First-principles data

With DFT (PBEsol), we obtain for tetragonal C2 Ge3 Si3 Sn2(100) surface in I-4m2 (slab thickness = 3.7 Å) (remark: doubtful: the cells may differ in a second way, such as a distortion that only some of them made, so their differences needn't come from the stated change) a surface formation energy of 0.81 J m-2.